formula & space group & system & functional & remark & result & lab value \\
\hline
Sr4V4O11 & C2/c & - & HSE06 & - & calculated least direct gap 1.68 eV; density 5.19 g/cm³; energy above competing phases 36 meV/atom & - \\
CuInTeS & Cc & (010) surface & HSE06, as a correction to r2SCAN+rVV10 & - & ionisation energy by HSE06 5.40 eV; electron affinity by HSE06 at the most stable face 4.14 eV & - \\
orthorhombic BiSbSe3 & Pnma & - & r2SCAN+rVV10 & - & calculated band gap 1.02 eV & - \\
Ca5ZnO6 & C2/m & (131) surface & the study of adsorption in HSE06 (starting from r2SCAN's structures) & - & adsorption energy of F by HSE06 0.86 eV & - \\
YPtAl & Pnma & neutral Y vacancy, Y-rich & r2SCAN & - & formation energy 3.10 eV & - \\
Rb2Pt3S4 & Fmmm & V_S^{0} & HSE06 & - & change of the net moment by a vacancy 0.00 μB & - \\
CaCu5-type GdFe5 & - & - & r2SCAN & - & largest atomic moment 7.41 μB; magnetisation 0.65 T; size of the spin polarisation at Fermi level 62 %; lead of parallel spins over the best other order -92 meV per magnetic atom & saturation magnetisation = 0.691 T (CaCu5 type, 0 K) \\
Nd5Ni2Bi & I4/mcm & - & r2SCAN & 4f moments left out & magnetic moment 0.05 μB per atom & - \\